Computed values

TiS₂I₂, substitutional vanadium impurity at the Ti site in a sheet, 1-in-8 replacement by DFT-PBEsol -> electron affinity (EA) 5.0 eV
orthorhombic CaBiO₂I (space group #63), (110) slab, 20.9 Å thick film by hybrid DFT (HSE06) -> electron affinity (EA) 2.1 eV
AgAuCl₄, 2D sheet by DFT (r2SCAN) -> electron affinity (EA) 5.9 eV
KNaZnSe2 (space group C2/c), (001) surface, 5.4 Å film by DFT (r2SCAN) -> electron affinity (EA) 2.2 eV